Calculated properties

| Compound | System | Functional | N(E) within ~0.2 eV of EF [states/eV per atom] | ⟨vF⟩ [10⁵ m/s] |
|---|---|---|---|---|
| gamma′-NbCo3 | +0.8% axial strain in the [001] direction | SCAN | 0.699 | 3.032 |